First-principles data

Compound, Symmetry, Case, Functional, Surface energy [J/m²]
LiNbO3-type zinc metatitanate (11-20) surface, R3c, half a plane of O termination above half a plane of O and O, r2SCAN meta-GGA, 1.36
epsilon-Cu3Sn (110) surface, Cmcm, "half a plane of Cu termination above Cu (out of CuSn), CuSn, 2 Cu, Sn (out of CuSn), half a plane of Cu and CuSn", r2SCAN meta-GGA, 1.11
triclinic Mg3Fe4V6O24 (021) surface, P-1, "half a plane of O termination above O, O, O, O, half a plane of O and O", r²SCAN+U, 0.60
orthorhombic TmOsB4 (100) surface, Pbam, B termination above B, r2SCAN meta-GGA, 3.25
MnFeAl2, Pmmm, "(110) surface, ending in MnFeAl2 over MnFeAl2", r2SCAN meta-GGA, 1.84
C10H10Cl4MnN2, C2/c, "(22-1) surface, ending in H (out of HCl) over half a plane of H, Cl (out of HCl) and CH", r²SCAN+rVV10, 0.24
tetragonal FeAl (iron monoaluminide), P4/mmm, "(100) facet, half a plane of Fe termination above Al", r2SCAN meta-GGA, 2.25
ZrTiN2, R-3m, "(0001) surface, ending in half a plane of Zr over N", r2SCAN meta-GGA, 3.07
NZP-type SrZr4(PO4)6 (0001) surface, -, Zr termination above 3 O, r2SCAN meta-GGA, 0.88
orthorhombic RbBaMnO4 (101) surface, Pnma, 2 O termination above Rb, r²SCAN+U, 0.49
tetragonal BaCuAgSb2 (100) surface, P4/nmm, BaCuAgSb2 termination above BaCuAgSb2, r²SCAN+rVV10, 0.82
tetragonal CeRh2P2 (001) surface, P4/nmm, half a plane of P termination above Rh, r2SCAN meta-GGA, 1.63
hexagonal SrNiO3 (strontium nickelate), P6_3mc, "(11-20) facet, O termination above SrNiO", r²SCAN+U, 1.02
monoclinic Tm4Ni2InGe4 (201) surface, C2/m, Tm termination above Ge, r2SCAN meta-GGA, 1.30
tetragonal MgRh4 (110) surface, I4/m, half a plane of Mg termination above Rh, r2SCAN meta-GGA, 2.22
orthorhombic PrNiGe2 (131) surface, Cmcm, Ni termination above Ge, r2SCAN meta-GGA, 1.13
orthorhombic Ba3Au4In4 (011) surface, Immm, Ba termination above In and Au, r2SCAN meta-GGA, 0.60
WCoP, Pnma, "(001) surface, ending in W over P", r2SCAN meta-GGA, 2.59
monoclinic NbAs2 (niobium diarsenide), C2/m, "(001) facet, As termination above Nb", r2SCAN meta-GGA, 1.56
β-vanadium pentoxide (001) surface, P2_1/m, half a plane of O termination above O, r²SCAN+rVV10, 0.20
tetragonal TaW (100) surface, P4/nmm, half a plane of TaW termination above TaW, r2SCAN meta-GGA, 3.66
orthorhombic YbNi (001) surface, Pnma, YbNi termination above YbNi, r2SCAN meta-GGA, 1.23
BaAu3Ge, P4/nmm, "(100) surface, ending in half a plane of Au over BaAuGe", r2SCAN meta-GGA, 0.60
orthorhombic LiHSeO3 (lithium hydrogen selenite), P2_12_12_1, "(001) facet, O termination above H", r2SCAN meta-GGA, 0.41